Simulation summary

An O atom (of a hydroxyl; neighbours Zn at 2.07 Å (which has 5 O), Zn at 2.09 Å (5 O), In at 2.26 Å (7 O); H at 0.988 Å; 0.99 Å from the defect) at interstitial H (charge +1; as a hydroxyl; nearest metals Zn at 2.2 Å, Zn at 2.4 Å, Zn at 2.7 Å, In at 2.7 Å and In at 2.9 Å) in amorphous InGaZnO4 (1 eV broadening, energy scale calibrated to ZnO's measured peak) was studied in r2SCAN with half a core hole (remark: such values missed their lab check; a learned potential made the glass), where its oxygen K-edge XAS onset (0.25 Mb cross-section threshold) equals 533.97 eV, its O K-edge absorption centroid position in the 528–548 eV window equals 540.48 eV and its X-ray energy at which the O K-edge absorption has its only peak equals 539.8 eV.